First-principles data

- CH3OH adsorbed on Mo(321) already carrying 1.2 C6H6 adsorbates per square nanometre, simulation cell of 1.67 nm² in the surface plane: optB88-vdW//rev-vdW-DF2 (remark: the same calculation in rev-vdW-DF2 missed its lab check on clean surfaces) E_ads (negative if bound) -1.02 eV
- CH3N(CH3)CH2C(CH3)O(ads) on (Al,Ni)-terminated NiAl(110) with O preadsorbed at 6.4 nm⁻², simulation cell of 0.94 nm² in the surface plane: r2SCAN+rVV10//rev-vdW-DF2 (remark: the same calculation in rev-vdW-DF2 missed its lab check on clean surfaces; the surface itself rearranges; the layer rearranges into a higher form than its reference, and a lower one may exist; the search may have missed a lower arrangement of the layer) E_ads (negative if bound) -2.19 eV, adsorption energy difference from the bare surface (positive if weaker) -0.42 eV
- NH3 adsorbate on Rh(111) with an existing adlayer of 1.9 C5H4Me per nm², simulation cell of 1.57 nm² in the surface plane: RPBE//rev-vdW-DF2 (remark: the same calculation in rev-vdW-DF2 missed its lab check on clean surfaces) E_ads (negative if bound) -0.20 eV
- N2* on Ru(0001) bearing 1.9 pre-adsorbed 1,3-cyclohexadiene (chd) molecules per nm², 1.59 nm² cell, chd: 1,3-cyclohexadiene: optB88-vdW//rev-vdW-DF2 (remark: the same calculation in rev-vdW-DF2 missed its lab check on clean surfaces) E_ads (negative if bound) -0.86 eV
- SiCl3F on the mixed cobalt/silicon-terminated CoSi2 (110) surface: RPBE//rev-vdW-DF2 (remark: the same calculation in rev-vdW-DF2 missed its lab check) E_ads (negative if bound) 0.23 eV, reaction energy of formation from gaseous HF, SiH4, HCl and H2 -2.98 eV
- MgCp2 adsorbed on bare cubic TaN(100), distorted, intact molecule, surface coverage 0.65 nm^-2: rev-vdW-DF2 (remark: the same calculation in r2SCAN+rVV10 missed its lab check; partly dissociated, with a bond stretched by over 18%; the thin slab distorts; the surface is metastable, as it has a lower form) adsorption energy E_ads (negative = exothermic) -1.75 eV
- CF2 adsorbed on AlN(0001), with three F for every four top Al atoms, coverage 1.00 per nm², intact: RPBE-D3//r2SCAN+rVV10 (remark: not checked against measurements; the slab has an unscreened polarization field; at best metastable, as a reacted form is lower in r2SCAN+rVV10; a bond of the surface opens) adsorption energy E_ads (negative = exothermic) -1.39 eV
- Al(CH3)3(ads) on (Al,Co)-terminated CoAl(110) with Cl preadsorbed at 6.6 nm⁻², simulation cell of 0.91 nm² in the surface plane: RPBE//rev-vdW-DF2 (remark: the same calculation in rev-vdW-DF2 missed its lab check on clean surfaces) E_ads (negative if bound) 0.19 eV